Calculated properties

| crystal | space group | case | functional | max. long-lived d moment (PM state) [μ_B] | largest instantaneous d-shell magnetic moment [μ_B] |
|---|---|---|---|---|---|
| tetragonal Fe6CoSi | P4/mmm | - | PBEsol+DMFT | 2.102 | 2.459 |
| hexagonal MnNiSn | P6_3/mmc | at the lattice parameters of MnNiGe | PBEsol+DMFT | 2.461 | 2.897 |